Within HSE06 hybrid DFT, the hafnium selenide Hf₂Se₃ (R3̄) is found to have a DOS within ~0.4 eV of EF of 0.303 states/eV per atom.

Within r2SCAN+SOC, HfVS2Se2 (C2/m) is found to have a DOS within ~0.2 eV of EF of 0.338 states/eV per atom, a maximum atom-resolved spin moment of 1.425 μB and a largest absolute orbital contribution to an atom's magnetic moment of 0.021 μB.

Within r2SCAN meta-GGA, the hafnium titanium ruthenium carbide HfTiRu₆C (F4̄3m) is found to have a DOS within ~0.4 eV of EF of 0.923 states/eV per atom and a mixing energy relative to Hf₂Ru₆C and Ti₂Ru₆C in the Fm3̄m structure of 9.628 meV per atom.

Cd₃Zn₃S₂TeSe₃ (Pm) was studied in HSE06 hybrid DFT, where its calculated bandgap equals 1.70 eV.